Simulation summary

AlGa3N2P2 [No. 156] was studied in DFT-PBEsol, where its density of states within about 0.4 eV of the Fermi level equals 0.080 states/eV per atom, its shear modulus (Hill average) equals 53.17 GPa, its Young's modulus (Hill average) equals 137.5 GPa, its elastic constant C11 equals 170.6 GPa, its elastic constant C12 equals 81.59 GPa and its elastic constant C13 equals 61.63 GPa. Neutral tantalum on the titanium site (Ta_Ti) (next to 12 Al) in Al5TaTi2 [No. 123] (32-atom cell) was studied in DFT-PBEsol, where its density of states within about 0.4 eV of the Fermi level equals 0.503 states/eV per atom. Within rev-vdW-DF2, niobium substituting for tungsten (Nb_W) in S4TaW [No. 187] (1 in 4) is found to have a density of states within about 0.4 eV of the Fermi level of 0.444 states/eV per atom. A neutral lanthanum interstitial (La_i) in LaNaNi4Si2 [No. 187] (32-atom cell) was studied in DFT-r2SCAN, where its density of states within about 0.4 eV of the Fermi level equals 0.591 states/eV per atom. Within DFT-PBE, ordered Sn0.125Ge0.625Si0.25 [No. 156] is found to have a density of states within about 0.4 eV of the Fermi level of 0.067 states/eV per atom. Silicon substituting for aluminum (Si_Al) (site 1 of 2) in D022 Al3V (1 in 27) was studied in r²SCAN+SOC, where its density of states within about 0.4 eV of the Fermi level equals 0.214 states/eV per atom. Within DFT-PBEsol, the (11-20) face of NiAs-type CrTe (4.0 Å film) is found to have a density of states within about 0.4 eV of the Fermi level of 0.882 states/eV per atom, a spin polarisation near the Fermi level of 26.63 % and a largest spin moment on one atom of 3.121 μB. ordered Sn0.5Ge0.5 [No. 44] was studied in r²SCAN+rVV10, where its density of states within about 0.4 eV of the Fermi level equals 0.075 states/eV per atom. Within vdW-DF-cx, bismuth substituting for niobium (Bi_Nb) in NbO4W [No. 187] (1 in 4) is found to have a density of states within about 0.4 eV of the Fermi level of 0.072 states/eV per atom. rutile O2V [No. 136] was studied in DFT-PBE, where its density of states within about 0.4 eV of the Fermi level equals 0.520 states/eV per atom, its spin polarisation near the Fermi level equals 79.77 % and its largest spin moment on one atom equals 0.900 μB. Within DFT-r2SCAN, neutral carbon at an interstitial site (C_i) in fluorite-type H2Lu [No. 225] (24-atom cell) is found to have a density of states within about 0.4 eV of the Fermi level of 0.119 states/eV per atom. Within PBE+SOC, CPbSc3 [No. 123] (under -1.5% of biaxial strain in the (001) plane (on the ordered crystal's own axes)) is found to have a density of states within about 0.4 eV of the Fermi level of 0.468 states/eV per atom. Within DFT-r2SCAN, Mo2N4TaW [No. 10] is found to have a density of states within about 0.4 eV of the Fermi level of 0.418 states/eV per atom. Within DFT-PBE, O substituting for N (next to 3 Mo and 3 W) in WMo3N4 [P-6m2] (25% O) is found to have a density of states within about 0.4 eV of the Fermi level of 0.476 states/eV per atom. Within DFT-r2SCAN, a neutral vacant copper site (Va_Cu) (7-fold site) in Cu3Se2 [No. 8] (30-atom cell) (remark: doubtful) is found to have a density of states within about 0.4 eV of the Fermi level of 0.614 states/eV per atom. A neutral vacant silicon site (Va_Si) (next to 2 C) in CSi3 [No. 115] (32-atom cell) was studied in DFT-PBEsol, where its density of states within about 0.4 eV of the Fermi level equals 0.204 states/eV per atom.